{"compound": "C7H5IO2", "space_group": "P21", "system": "at 4.5 GPa", "method": "DD-r²SCANH", "calculated band gap [eV]": 3.16}
{"compound": "infinite-layer SrCuO₂", "system": "biaxially strained by -3.6% in the (100) plane", "method": "hybrid DFT (HSE06)", "calculated band gap [eV]": 0.00, "experimental value": "unstrained SrCuO2 (phase not stated): optical gap = 1.8 eV (charge-transfer gap)"}
{"compound": "KAgC₂N₂", "space_group": "R3̄m", "system": "uniaxial strain ∥ [11̄00]: -2%", "method": "TASK", "calculated band gap [eV]": 4.70}
{"compound": "Ti₂MnCdC", "space_group": "I4/mmm", "system": "at the lattice parameters of Sc₂MnCdC", "method": "HSE12s", "calculated band gap [eV]": 0.00}